| crystal | space group | system | functional | magnetic moment [μB/atom] |
|---|---|---|---|---|
| WVS2Se2 | P-6m2 | - | r2SCAN+rVV10 | 0.17 |
| ScVBr6 | P-31m | -2% uniaxial strain along [1-100] | rVV10 | 0.25 |
| Co5CrO8 | R-3m | - | DFT (r2SCAN) | 0.00 |
| Na14MnFeO9 | P3 | - | PBE+U | 0.01 |